Crystal; System; Theory; Remark; C_Q(¹⁷O) [MHz]
amorphous InGaZnO4 of low density (5.24 g/cm³); "O atom (bonded to 2 In and 1 Ga; 2.40 Å from the defect) at interstitial H (charge -1; as H on metal; nearest metals Ga at 1.6 Å, Ga at 2.5 Å, In at 2.7 Å, Ga at 3.2 Å and Ga at 3.8 Å)"; LAK on r²SCAN geometries; "such values missed their lab check; a learned potential made the glass; usually not the lowest form at this charge"; 4.29